First-principles data

When a perovskite SrZrO3 supercell of 8 formula units with 1 Zr replaced by Y and another 1 by Nb (lowest-energy arrangement identified, zero stress, space group P-1) is calculated with r2SCAN+rVV10 (remark: not checked against measurements), the share of O in the valence band edge is 0.86, the share of Y in the valence band edge is 0.10, the share of Nb in the conduction band edge is 0.54, the share of Zr in the conduction band edge is 0.32 and the share of O in the conduction band edge is 0.11.